DFT results

r2SCAN on r2SCAN+rVV10 geometries run on bare amorphous InGaZnO4, surface O atom (bonded to Ga, Zn and In, and to Zr of the adsorbate; 1.7 Å below the adsorbate-free surface's top heavy atom) beside intact adsorbed ZrCl4, coverage 0.86 per nm² (remark: one small patch, and a learned potential made the glass) finished: initial-state Bader charge of O (no core hole) = -1.32 e, q_Bader(O) with the core hole (hole charge included) = -0.83 e